According to r²SCAN+U, monoclinic CoCr4Sn3(PO4)8 in Cm (remark: the magnetic order is undecided) has a magnetic moment of 0.23 μB per atom.
According to r²SCAN, rhombohedral Bi3ScO6 in R-3 has a bulk modulus of 86 GPa.
According to BEEF-vdW, on RPBE's structures, the (1 0 1) facet of monoclinic Y3NiRh in P2_1/m (slab: large) has an adsorption energy of H by BEEF-vdW of -0.83 eV.
According to r²SCAN, the (01-12) surface of NbNi in R-3m has a surface energy of 2.59 J/m².
At the r²SCAN level, the (11-20) facet of rhombohedral CuGeAsS in R3m shows an adsorption energy of whole H2O in r2SCAN of -0.71 eV.
According to r²SCAN, orthorhombic Mg5Ga2 in Ibam has a magnetic moment of 0.00 μB per atom.
At the r²SCAN level, the (0 0 1) facet of tetragonal K2TeO4 in I4/mmm shows an ionization energy of 4.10 eV.
According to r²SCAN, tetragonal Sc2AgGe2 in P4/mbm has a volume of 18.7 Å³ per atom.
According to r²SCAN, monoclinic Ba5CdTa36O96 in C2 has a volume of 13.0 Å³ per atom.
At the r²SCAN level, rhombohedral MgZrO3 in R-3 shows a hole self-trapping energy of 0.74 eV, a depth of the self-trapped hole's level of 1.99 eV and a depth of the level of a hole self-trapped on O of 1.99 eV.
At the LDA level, tetragonal NaLaPb2 in P4/mmm shows a calculated band gap of 0.00 eV.
At the HSE06, as a correction to r²SCAN+rVV10 level, the (1 0 0) facet of monoclinic Ag2CdSiTe2Se2 in C2 shows an ionisation energy by HSE06 of 5.23 eV and an electron affinity by HSE06 at the most stable face of 3.78 eV.